Simulation summary

1. NiAl(111) deposited on Bi4Ge3O12(110): r²SCAN+rVV10 with HSE06 band edges (remark: this method failed a lab check: a barrier's change between two metals on one substrate) ΦBn 1.34 eV
2. Fd-3m HfMo2(100) on Pnma Cd2GeAs4(001): r²SCAN+rVV10 with HSE06 band edges (remark: this method failed a lab check: a barrier's change between two metals on one substrate) ΦBn 0.49 eV, ΦBp 0.24 eV
3. WIr3–InGaAs2(110) interface: r²SCAN with HSE06 band edges (remark: this method failed its lab check) ΦBn -0.41 eV
4. single-layer PbI2 in contact with TaS2: r²SCAN+rVV10 with HSE06 band edges (remark: this method failed a lab check: a barrier's change between two contacts, against spectra) ΦBn 1.658 eV
5. Pb–In2AsP(110) interface: r²SCAN with HSE06 band edges (remark: this method failed a lab check: a barrier's change between two contacts on one III–V crystal; this method failed a lab check: a barrier's change between two nitrides or other such compounds on Si or Ge) ΦBn 0.16 eV
6. P42/mnm IrO2(100) on Fm-3m PoO2(110): r²SCAN+rVV10 with HSE06 band edges (remark: this method failed a lab check: a barrier's change between two metals on one substrate) ΦBn 0.02 eV
7. NiSi on O-terminated diamond(111): r²SCAN with HSE06 band edges (remark: this method failed its lab check) ΦBn 1.89 eV, ΦBp 3.41 eV
8. single-layer BiOI in contact with W(110): r²SCAN+rVV10 with HSE06 band edges (remark: this method failed a lab check: a barrier's change between two contacts, against spectra) ΦBn -0.669 eV